We ran r2SCAN+rVV10 on pentakis(dimethylamido)tantalum adsorbed on a full inhibitor layer of (dimethylamino)trimethylsilane (bound by SiMe3(NMe2) → SiC5H14N* + ½ H2; 1.9 per nm²) on bare Ru(0001) surface (supercell area of 1.57 nm²) (remark: not checked against measurements) and found that its E_ads of the molecule (negative = bound) is -0.64 eV. We ran r2SCAN+rVV10 on tricarbonyl(trimethylenemethane)ruthenium adsorbed on a full inhibitor layer of (dimethylamino)trimethylsilane (bound by SiMe3(NMe2) + H* → SiC3H9* + C2H7N; 2.5 per nm²), less one molecule per cell, on non-crystalline RuO2 skin on Ru(0001) carrying 3.8 OH groups per nm² (native oxide of ruthenium, modelled) (supercell area of 1.57 nm²) (remark: not checked against measurements; one patch of a glass that a learned potential made) and found that its E_ads of the molecule (negative = bound) is -0.70 eV. When tetrakis(dimethylamido)molybdenum adsorbed on a full inhibitor layer of (dimethylamino)trimethylsilane (bound by SiMe3(NMe2) + H* → SiC3H9* + C2H7N; 2.7 per nm²) on amorphous Al2O3 film surface with an areal OH density of 7.2/nm² (supercell area of 1.11 nm²) is calculated with rev-vdW-DF2//r2SCAN+rVV10 (remark: not checked against measurements; one patch of a glass that a learned potential made; the slab has a lower form), the E_ads of the molecule (negative = bound) is -0.60 eV. We ran optB88-vdW//r2SCAN+rVV10 on RuO4 adsorbed on β-phase Si3N4(0001) covered by 6.0 OH and 6.0 NH per nm² (supercell area of 1.50 nm²) (remark: not checked against measurements; the slab has a lower form) and found that its E_ads of the molecule (negative = bound) is -0.47 eV. We ran ωB97M-V//r2SCAN+rVV10 on hexanethiol adsorbed on amorphous SiO2 film surface with an areal OH density of 4.1/nm² (supercell area of 1.45 nm²) (remark: not checked against measurements; one patch of a glass that a learned potential made; the slab has a lower form) and found that its E_ads of the molecule (negative = bound) is -1.05 eV. We ran r2SCAN+rVV10 on 1-hexene adsorbed on bare Cu(111) surface (supercell area of 0.88 nm²) and found that its E_ads of the molecule (negative = bound) is -0.95 eV. When triethylaluminium adsorbed on a full inhibitor layer of aniline (bound by aniline → C6H6N* + ½ H2; 2.6 per nm²), less one molecule per cell, on bare Mo(110) (1.54 nm² cell) is calculated with optB88-vdW//r2SCAN+rVV10 (remark: not checked against measurements), the E_ads of the molecule (negative = bound) is -1.88 eV. We ran r2SCAN+rVV10 on HfCl4 adsorbed on a full inhibitor layer of acetic acid (bound by AcOH → C2H3O2* + ½ H2; 7.4 per nm²) on bare W(110) surface (supercell area of 1.48 nm²) (remark: not checked against measurements) and found that its E_ads of the molecule (negative = bound) is -1.03 eV. We ran optB88-vdW//r2SCAN+rVV10 on tris(dimethylamino)(methyl)silane adsorbed on amorphous HfO2 film surface with an areal OH density of 6.7/nm² (supercell area of 1.19 nm²) (remark: not checked against measurements; one patch of a glass that a learned potential made) and found that its E_ads of the molecule (negative = bound) is -1.35 eV. When MoO2Cl2 adsorbed on a full inhibitor layer of ethanol (bound by EtOH + OH* → C2H5O* + H2O; 4.1 per nm²) on amorphous TiO2 with 4.1 OH per nm² (1.46 nm² cell) is calculated with rev-vdW-DF2//r2SCAN+rVV10 (remark: not checked against measurements; one patch of a glass that a learned potential made), the E_ads of the molecule (negative = bound) is -0.87 eV. We ran rev-vdW-DF2//r2SCAN+rVV10 on aniline adsorbed on hydroxylated monoclinic ZrO2(-111), with 4.5 bridging OH per nm² (1.33 nm² cell) (remark: not checked against measurements; includes a rearrangement of the surface) and found that its E_ads of the molecule (negative = bound) is -1.47 eV. We ran ωB97M-V//r2SCAN+rVV10 on tetrakis(dimethylamido)hafnium adsorbed on H-passivated 4H-SiC(0001) with one H atom per top-layer Si (supercell area of 0.98 nm²) (remark: not checked against measurements; on the hexagonally stacked one of this polytype's two terraces) and found that its E_ads of the molecule (negative = bound) is -0.74 eV.